DFT results

Task: estimate the r²SCAN+rVV10 result for Pt(MeCp)Me3 adsorbed on bare amorphous InGaZnO4 (coverage 0.86 per nm², intact) (remark: one small patch, and a learned potential made the glass).
Answer: shortest C-Zn bond length between adsorbate and surface 2.25 Å, largest Pt-C bond length change upon adsorption 0.057 Å and largest Δd(C-C) on adsorption 0.026 Å

Task: estimate the HSE06 at r²SCAN's lattice result for C on O's site next to interstitial Cu in α-quartz SiO2 (P3221) (charge 0, C1 symmetry, atom: the defect's C, with 2 Si and 1 Cu as neighbours).
Answer: Einstein wavenumber ν̃_E in the stiffest direction with the remaining atoms held fixed 1079 cm-1